With DFT-LDA, we obtain for a Sc_In (q = 0) center in ScInO3 (R32, #155) (40-atom cell) a computed maximum bandgap in the neighbourhood of the Fermi energy of 2.995 eV and a computed energy gap between occupied and unoccupied states of 2.995 eV.